V6Si4O13F2 in P-1
functional: r2SCAN+rVV10
volume per atom: 11.3 Å³ per atom